According to MACE-MPA-0 (machine-learned potential), YCdAsO (space group P4/nmm, #129) (on the lattice of YZnAsO) has an elastic stiffness constant C44 of 22.19 GPa, a Poisson's ratio (Voigt–Reuss–Hill average) of 0.370, a longitudinal sound velocity vl (polycrystalline) of 4.662 km/s, an aggregate shear-wave velocity VS of 2.118 km/s and a Debye temperature from elastic constants of 274.5 K.
At the SevenNet-l3i5 (machine-learned potential) level, Ba2GaO4 (space group I4/mmm, #139) shows a formation energy of -2.16 eV per atom.